DFT results

At the DFT-r2SCAN level, monoclinic MoN24Ta3W12 (space group Cm, No. 8) shows a bulk modulus of 276 GPa.

At the DFT-PBEsol level, Y4Hf5N10 (space group R-3m) shows a bulk modulus of 196 GPa.